Crystal, Space group, System, Theory, Remark, Result
HfZrBr4Cl4, P2, -, CHGNet 0.3.0+D3(BJ) (machine-learned potential), -, volume 28.2 Å³/atom
Li2TaNbO6, R3, +3% biaxial strain in the (0001) plane, HSE06@PBE, -, calculated smallest direct gap 5.927 eV
Li3Ag, Fm-3m, -, PBE, -, density of states within about 0.2 eV of the Fermi level 0.375 states/eV per atom; mean Fermi velocity 7.606 10⁵ m/s; shear modulus (Hill average) 7.77 GPa; Young's modulus (Hill average) 21.22 GPa; elastic constant C11 27.83 GPa; elastic constant C12 25.24 GPa
AuSn, P63/mmc, on the lattice of PtSn, RPBE, -, density of states within about 0.2 eV of the Fermi level 0.316 states/eV per atom; mean Fermi velocity 11.32 10⁵ m/s
InCu3O2, R-3m, at 10 GPa, PET-OMAD-S (machine-learned potential), without LO-TO splitting, highest zone-center phonon frequency 610 cm-1
PdCo2Ni, P21/m, -, vdW-DF, -, net magnetic moment 1.08 μB/atom
Be2Hg3Zn3S8, P3m1, -, PW91, doubtful: the gap is so narrow that the bands may be inverted, hole mass (harmonic mean over directions) 0.376 m_e
ordered Ga0.5Al0.5N, Cm, -, PET-MAD-S 1.6 (machine-learned potential), -, volume 10.9 Å³/atom
Pt2Ni6GeSi7, Pm, -2% biaxial strain in the (001) plane, SevenNet-0 (machine-learned potential), -, "energy relative to the unstrained cell 5.023 meV/atom; mean in-plane stress, positive in tension -3.071 GPa"
Sn2Pt2S7Se, Cm, -3% uniaxial strain along [010], PBE, -, lattice constant a 12.77 Å; lattice constant b 7.069 Å; lattice constant c 7.454 Å; density 5.600 g/cm³; mean distance to the nearest neighbour 2.441 Å; shortest distance from Sn to its first shell of neighbours 2.579 Å
Fe2CoNi2, I4mm, -, PBEsol, doubtful, formation energy 0.02 eV/atom
LiInTaP3, Ama2, -, r2SCAN, -, formation energy -0.28 eV/atom